Computed values

crystal, space group, theory, wavelength (dip in reflectance) [nm], reflectance (dip in reflectance) [%]
Pd6AuIn5, Immm, DFT-r2SCAN, 510, 35
ScZr₂Ru₄Al, "R-3m, No. 166", DFT-r2SCAN, 680, 42